Calculated properties

crystal, space group, system, theory, remark, result
amorphous ternary oxide containing indium and zinc in a mole ratio of 1 to 3, -, "Zn atom (bonded to 4 O; 3.82 Å from the defect) at an O vacancy holding two H (charge 0; as two H on metals; the missing O was bonded to 2 In and 2 Zn; nearest metals Zn at 1.9 Å, Zn at 2.3 Å, In at 2.4 Å, In at 2.6 Å and Zn at 2.7 Å)", DFT (r2SCAN), not checked against measurements; a learned potential made the glass; includes a lasting rearrangement of the glass; with the core hole its sign may differ, "Zn 1s binding energy shift in the initial-state approximation, relative to the Zn mean in the pristine film 0.05 eV; initial-state ΔBE(Zn 1s) vs. the same atom without the defect 0.01 eV"
alpha-quartz SiO2, P3221, "native O interstitial complexed with a native O interstitial (O_{i}–O_{i}), charge 0, spin 1, about C1 symmetry, nucleus: O with 1 O at 1.20 Å, part of the defect and with the most spin", hybrid DFT (HSE06), -, atomic p spin population ρp (PAW sphere) 0.830 electrons
Rh(111) slab with a single Al-for-Rh substitution at 2.2 Å depth, -, -, rev-vdW-DF2, -, z(Al) − z(top atoms of clean surface) -2.14 angstrom; off-site displacement of Al 0.02 angstrom; shortest d(Al–Rh) 2.62 angstrom; Bader charge on Al 2.03 e; Δr_max (host atoms) 0.03 angstrom
P42/nmc ZrO2 containing 6.25 cation% Sn and non-compensating O vacancies on 3.12% of the O sublattice, -, "zero stress, one Zr30Sn2O62 special quasirandom structure (SQS)", HSE06 on r2SCAN+rVV10 geometries, not checked against measurements, "energy of the highest filled state with respect to the polar Pca2_1 phase's, with the anions as the alignment reference 0.15 eV; ΔEC relative to the polar Pca21 phase (aligned at the anions) 0.52 eV"